When Cd₂HgSe₂Te (Cm, #8) is calculated with DFT-HSE06, the computed band-gap energy is 0.8 eV.